DFT results

Formula, Case, Functional, Remark, Result
"epitaxial SrZrO3 deposited on Ge(100), with 6 added O atoms", -, r²SCAN+rVV10, not checked against measurements, out-of-plane high-frequency dielectric constant of the film 4.37
chalcopyrite CuAlTe2(110)/tetragonal CdSnP2(110) heterojunction, -, r²SCAN+rVV10, not checked against measurements, Ev(CuAlTe2) - Ev(CdSnP2) 0.51 eV; Ec(CuAlTe2) - Ec(CdSnP2) 1.24 eV
B2 ThTe(111) deposited on hexagonal CaIn2P2(0001), -, r²SCAN+rVV10 with HSE06 band edges, this method failed a lab check: a barrier's change between two metals on one substrate, electron barrier height 1.04 eV; hole barrier height 0.10 eV
Si(001)/TiSi(101) heterointerface with Sb atoms occupying Si sites, 1.69×10¹⁴ per cm², HSE06, a nearly equal site gives another shift; an idealized interface; the same calculation in r2SCAN failed its lab check, solute segregation energy ΔE_seg referenced to a bulk-like site in Si -0.84 eV; ΔE_seg (TiSi bulk → interface) -1.38 eV; ΔE for impurity transfer (bulk Si → bulk TiSi) 0.55 eV; change in n-type Schottky barrier height (doped − undoped) -0.38 eV
ZnSeTe (Te content 43.75%)/Zn0.9375Mg0.0625S0.1875Se0.8125 heterostructure (substrate: GaAs(001)), -, HSE06 + SOC, -, Ec(Zn0.9375Mg0.0625S0.1875Se0.8125) - Ec(ZnSe0.5625Te0.4375) -0.255 eV; Ev(ZnSe0.5625Te0.4375) - Ev(Zn0.9375Mg0.0625S0.1875Se0.8125) 0.818 eV; calculated band gap Eg of ZnSe0.5625Te0.4375 1.906 eV; calculated band gap Eg of Zn0.9375Mg0.0625S0.1875Se0.8125 2.468 eV
Si0.8In0.2O1.16N0.5/4H-SiC insulator-semiconductor interface, -, r²SCAN with hybrid band edges, a learned potential made the glass; this method failed a lab check: barrier for electrons, electron tunneling barrier 0.689 eV
rhombohedral As(0001) deposited on tetragonal ZnSnAs2(101), -, r²SCAN+rVV10 with HSE06 band edges, this method failed a lab check: a barrier's change between two metals on one substrate, electron barrier height 0.14 eV; hole barrier height 0.50 eV
anosovite-type Ta3N5(110) deposited on tetragonal BaO2(001), -, r²SCAN+rVV10, -, W_sep 0.77 J m⁻²; closest atomic contact across the interface 1.82 angstrom; potential step due to the interface dipole 1.17 eV
Co2Si/GaN(0001) Schottky junction, -, r2SCAN, -, specific interfacial energy 2.22 J m⁻²
TiC on Cd2SeTe(001), -, r2SCAN, -, specific interfacial energy 0.67 J m⁻²
YZn/SiGe(100) Schottky junction, -, r2SCAN, -, specific interfacial energy -0.63 J m⁻²
hexagonal Hf5Si3(10-10) deposited on orthorhombic Pb2OClF(010), -, r²SCAN+rVV10 with HSE06 band edges, this method failed a lab check: a barrier's change between two metals on one substrate, electron barrier height 0.73 eV; hole barrier height 2.61 eV